First-principles data

α-cristobalite SiO2(101) with 4.9 single silanols per nm², band of the Hf-O stretch of OH bonded to Hf (mixed with the bend of OH bonded to Hf; the 2nd highest in wavenumber of 3 such; one mode per cell) at the reacting site before the step Hf-O-H* + SiCl4 → Hf-O-SiCl3* + HCl (earlier: HfCl4 binds at O-H and loses Cl as HCl, then H2O replaces the grafted group's Cl with OH, releasing HCl (three times)), 1.6 nm² cell / r²SCAN+rVV10 (remark: such values missed their lab check in r2SCAN+rVV10; less sure, as it couples to atoms that were held) / ω_harm: 616 1/cm
amorphous Ga2O3, mean spectrum of 32 random O atoms, defect-free, 1 eV broadening, energy scale calibrated to ZnO's measured peak / r²SCAN with half a core hole (remark: such values missed their lab check; a learned potential made the glass) / O K-edge XANES onset energy at σ = 0.25 Mb: 532.93 eV / intensity-weighted mean energy of the O K-edge absorption (528–548 eV): 539.45 eV / 1st peak energy in O K-XANES (of 2 peaks): 535.0 eV / O K-edge XAS peak position (peak 2 of 2): 538.7 eV
gaseous MoSF⁺, triplet, cation of: fluorosulfidomolybdenum / ωB97M-V//ωB97X-D3(BJ) (remark: the singlet is spin-contaminated, so the true gap is probably about twice this) / singlet–triplet splitting ΔE_ST (singlet minus triplet, no ZPE): 0.38 eV
polar Pca2₁ Hf0.5Zr0.5O2 with cation-site La and anion-site F fractions of 3.12% and 1.56% respectively, stress-free, Zr16Hf15LaO63F SQS supercell, one configuration / DFT-HSE06 (remark: not checked against measurements) / average high-frequency dielectric constant ε_∞: 4.52
GaEt3 adsorbed on bare wurtzite ZnO(10-10), non-dissociative adsorption, θ = 0.75 nm⁻² / r²SCAN+rVV10 / shortest Ga-Zn bond length between adsorbate and surface: 2.60 angstrom / shortest C-Zn bond length between adsorbate and surface: 2.14 angstrom / shortest Ga-O bond length between adsorbate and surface: 1.96 angstrom / largest change in gallium-carbon bond length on adsorption: 0.291 angstrom / largest change in carbon-hydrogen bond length on adsorption: 0.016 angstrom
gaseous PdO2, name: palladium dioxide / B2GP-PLYP-D3(BJ)//ωB97X-D3(BJ) (remark: not checked against measurements; a ground state's spin is unsure) / ionization energy without geometry relaxation: 10.22 eV / adiabatic ionization energy: 10.18 eV / adiabatic electron affinity (AEA): 3.01 eV / first VDE of the corresponding monoanion: 3.02 eV
Si2H6* → 2 SiH3* on O-precovered Mo(110) (10.7 O/nm²), surface cell area 1.12 nm² / harmonic transition-state theory on rev-vdW-DF2 (remark: this method missed its lab check on clean surfaces' barriers; the layer has a lower arrangement that the search missed; the layer rearranges into a higher form than its reference, and a lower one may exist) / log10(reaction probability per collision from the gas) at 300 °C, site blocking by the layer ignored: -0.8
Ge(111):H, reaction BCl3(g) + H* → BCl2* + HCl(g) (exchange with a surface group; the two bonds swap partners) at a surface Ge atom, 1.25 nm² surface cell / ωB97M-V//r²SCAN+rVV10 with a CCSD(T) cluster correction (remark: not checked against measurements) / transition-state energy relative to the adsorbed state: 1.45 eV / relative energy of the transition state (zero = separated reactants): 1.33 eV / backward barrier from the adsorbed products: 1.07 eV / effective energy barrier including the desorption step (largest climb from any state to any later state): 1.45 eV
decomposition of surface-bound Ru(OH) to surface-bound RuO and hydrogen adatom on Ru(10-11) / RPBE//rev-vdW-DF2 (remark: a much lower path may exist) / activation barrier relative to the adsorbed reactant: 1.63 eV
gaseous SiH3(OPh) / PBE0-D3(BJ) / molecular dipole: 0.59 D / HOMO eigenvalue: -6.73 eV / calculated HOMO/LUMO gap, ΔE_H-L: 6.35 eV / ZPE: 316.4 kJ/mol / absolute entropy at 298 K (standard state): 362 J/(mol K) / harmonic ν̃ of the most intense IR band: 960 1/cm
YSi (Cmcm), 0.2 at.% excess Si / PBEsol + transition-state theory with r²SCAN vibrations (remark: the same calculation in r2SCAN missed its lab check on diffusion in compounds; a lower path may exist) / activation energy for net-transport (non-tracer) diffusion of Si along the c axis at 300 °C: 2.50 eV / log10 of the mass-transport (non-tracer) diffusion coefficient of Si along the c axis in cm²/s at 100 °C: -36.1 / log10 of the mass-transport (non-tracer) diffusion coefficient of Si along the c axis in cm²/s at 300 °C: -24.4 / log10 of the mass-transport (non-tracer) diffusion coefficient of Si along the c axis in cm²/s at 400 °C: -21.1
one Mn adatom on Cl/Si(100)-(2×1) with Cl–Si–Si–Cl dimers / DFT-PBEsol (remark: the same calculation in r2SCAN+rVV10 missed its lab check on barriers; the adatom is metastable, as it's lower once it enters or rearranges the surface; it may sink or react before it hops) / lowest hopping diffusion barrier: 0.024 eV
gas-phase dissociative ionization e⁻ + GaCp → Ga + Cp⁺ + 2 e⁻ / ωB97M-V//ωB97X-D3(BJ) (remark: not checked against measurements) / thermochemical threshold E_th(0 K): 11.92 eV
Si-N bond scission by aqueous H2SO4 in SiF3-NHSiH3 (a model cluster for Si3N4), microsolvated by 3 additional H2O, c(preassociated etchant) = 1 mol/L, associative path / r²SCAN-D4/SMD//B3LYP-D4 (remark: this method missed its lab check; rough, as its top isn't a saddle; ωB97M-V's Si-N barriers are far below those from measured etch rates) / Gibbs free energy barrier at 25 °C (largest rise from the reactants or any preceding minimum, including off-path minima): 41.0 kJ/mol / log10 of the Eyring rate constant per bond (s⁻¹) at 25 °C and 1 M preassociated etchant: 5.6
hydrogen interstitial defect in a-Ga-Zn-O, Ga/Zn = 2/1, averaged over sites / HISS (remark: a learned potential made the glass; not checked against measurements; leaves out levels buried in the valence band, so may be too shallow; some of its traps are shallow in r2SCAN, and may ionise in a larger cell) / filled Kohn-Sham defect level relative to the conduction band minimum (charge -1, as a hydroxyl beside two trapped electrons): -2.29 eV
the aqueous cleavage of the Si-O bond of Si(OSiH3)2(OH)-OH (a cluster model of SiO2) by H3PO4, 3 further explicit waters, etchant at 1 mol/L, associative path / PBE0-D3(BJ)/SMD//B3LYP-D4 (remark: this method missed its lab check) / Gibbs free energy of association of the separated reactants into the reactant complex at 25 °C: 8.8 kJ/mol / activation free energy from the separated reactants to the first transition state (Si–O bond formation) at 25 °C: 50.7 kJ/mol / Gibbs free energy of the first intermediate (adduct) relative to the separated reactants at 25 °C: 41.4 kJ/mol / ΔG(IM2) relative to isolated reactants (adduct, T = 25 °C): 58.2 kJ/mol / Gibbs energy ΔG of the Si–O bond-breaking transition state TS3 at 25 °C referenced to infinitely separated reactants: 61.6 kJ/mol / ΔG(separated reactants → product complex) at 25 °C: 13.4 kJ/mol